DFT results

crystal, space group, case, functional, result
ordered SrMg0.5Hg1.5, Cm, -, MACE-MPA-0 (machine-learned potential), shear modulus (Hill average) 12.25 GPa; Young's modulus (Hill average) 31.66 GPa; Poisson's ratio (Hill average) 0.293; longitudinal speed of sound in a polycrystal 2.365 km/s; transverse speed of sound in a polycrystal 1.280 km/s; elastic Debye temperature 137.4 K
ordered AgAl0.5Ga0.5O2, P2/m, cell parameters taken from Ag2ScAlO4, HSE, computed smallest direct gap 2.348 eV
AsSbSeTe2, C2, -, AM05, computed band gap 0.00 eV
BaInVF6, P3m1, 120° spin spiral, HSE12, magnetic moment 0.00 μB per atom
Al3SbO7, R3m, on the lattice of Al3PO7, DFT-LDA, hole mass (harmonic mean over directions) 2.030 m_e
Ga3SbAs4, P3m1, -, MACE-MPA-0 (machine-learned potential), volume 26.1 Å³ per atom
TiTa2SnC4, R3m, -, GGA-PBEsol, formation energy -0.18 eV per atom
SrLi2Ni, Cmcm, -, PET-OMat-S (machine-learned potential), shear modulus (Hill average) 18.37 GPa; Young's modulus (Hill average) 44.77 GPa; Poisson's ratio (Hill average) 0.218; longitudinal speed of sound in a polycrystal 4.122 km/s; transverse speed of sound in a polycrystal 2.475 km/s; elastic Debye temperature 290.1 K